DFT results

Formula  Case  Theory  Remark  lg of the substrate-to-substrate uptake rate ratio, W(110) divided by Si3N4, T = 250 °C  lg of the substrate-to-substrate uptake rate ratio, W(110) divided by Si3N4, T = 400 °C  lg of the substrate-to-substrate uptake rate ratio, W(110) divided by Si3N4, T = 550 °C
bare W(110) versus amorphous Si3N4 with 4.3 NH2 and 4.3 NH per nm²  initial uptake of MoCl5 after the inhibitor tris(dimethylamino)(methyl)silane (100 Pa; a layer with a one-molecule gap in each cell wherever it stays), precursor at 10 Pa  transition-state theory on r2SCAN+rVV10 (no better than guessing on published processes)  this method missed its lab check on sticking probabilities; first steps on ideal surfaces, not a film's selectivity; one patch of a glass that a learned potential made; the slab has a lower form; this approach missed its lab check on selectivity; uptake on Si3N4 may be too high; uptake on W(110) may be too high  0.0  0.1  0.5